DFT results

gaseous triplet CuH(acac)Cl, acac: acetylacetonate | ωB97X-D3(BJ) (remark: a species has a lower, rearranged form; a species is a high-lying triplet, not what would really form) | dipole moment 6.84 D
gaseous IrH(SiH3)2(CO)3 | ωB97X-D3(BJ) | dipole moment 2.49 D
gaseous Pt(CH3C(O)O)(MeCp)(CH3)2 | ωB97X-D3(BJ) | dipole moment 3.55 D
gaseous MgCp(NHtBu), name: (tert-butylamido)(cyclopentadienyl)magnesium | ωB97M-V without VV10//ωB97X-D3(BJ) | dipole moment 0.47 D
gaseous Mo(CH3O)2Cp2 | ωB97X-D3(BJ) | dipole moment 3.49 D
gaseous RuH(CH2CHCH2)2I | ωB97X-D3(BJ) (remark: a species has a lower, rearranged form) | dipole moment 5.33 D
gaseous Al(CH3)(NH2)2 | ωB97X-D3(BJ) | dipole moment 0.48 D
gaseous Cr(CO)5(PF3), name: pentacarbonyl(trifluorophosphine)chromium | ωB97M-V without VV10//ωB97X-D3(BJ) | dipole moment 0.41 D
gaseous Pt(C2H5)(CH3)2Cp | ωB97X-D3(BJ) | dipole moment 1.16 D
gaseous IrH2(CH3)(CO)3 | ωB97X-D3(BJ) | dipole moment 1.54 D
gaseous GaCl2(hmds), name: (bis(trimethylsilyl)amido)dichlorogallium | ωB97M-V without VV10//ωB97X-D3(BJ) | dipole moment 2.87 D
gaseous Mo(CH3CH(CH3)O)Cp(CO)2 | ωB97X-D3(BJ) | dipole moment 2.92 D
gaseous Hf(Si(CH3)(OSiH3)2)(CH3)Cp2 | ωB97X-D3(BJ) | dipole moment 3.70 D